Computed values

mercuric sulfate (#216) / AM05 / CBM effective mass: 0.43 m_0
Ba2 La1 O6 Ta1 (#148), at 16 gigapascals / GW (G₀W₀@PBE) / calculated E_g (direct): 5.314 eV
Ge3 O8 Ti1 (#71) / PBE (remark: doubtful) / CBM effective mass: 1.19 m_0
tetragonal zirconia, at 6 gigapascals / HSE03 / calculated energy band gap: 5.43 eV; vs lab value: ZrO2 (tetragonal, P42/nmc) at ambient pressure: band gap = 5.8 eV
ordered ZnCl1.5Br0.5 (#156) / PET-OMat-S+D3(BJ) (machine-learned potential) / C44: 5.73 GPa
ordered Sn0.4Ge0.6Se0.4Te0.6 (#8), biaxially strained by -3% in the (001) plane / PW91 / calculated energy band gap: 0.00 eV
magnesium metastannate (#155) / PBE+D3 (remark: doubtful: it includes the strain energy of another functional's geometry) / E_form: -2.22 eV/atom
Co1 Ni1 Te2 (#164), ε = +2% along [0001], all other strain components zero / WC / N(E) within ~0.2 eV of E_F: 0.823 states/eV per atom / mean Fermi velocity ⟨v_F⟩: 3.228 10⁵ m/s
N2 Ta1 V1 (#156) / PET-OMAD-S (machine-learned potential) / C44: 41.72 GPa
Sc2CrFeB4 (Pmmn) / PBE / highest spin magnetic moment among all atomic sites: 0.000 Bohr magnetons
H12CrN4Cl2I (C2/m) / LDA / magnetization M: 0.15 Bohr magnetons per atom
GeSi7 (Cm), at 1 GPa / HSE06 / calculated E_g (direct): 1.537 eV
C1 Ge2 O2 (#119) / PBE+D3 / E_form: -0.70 eV/atom
ordered Hf0.5Ti0.5O2 (#31) / PET-OMat-S (machine-learned potential) / cell volume per atom: 11.7 Å3/atom
ZnSO4 (F-43m) / LDA / CBM effective mass: 0.51 m_0
ordered Cd0.4Zn0.6Se0.8Te0.2 (#44), biaxially strained by -1.5% in the (001) plane / revPBE / cell volume per atom: 28.4 Å3/atom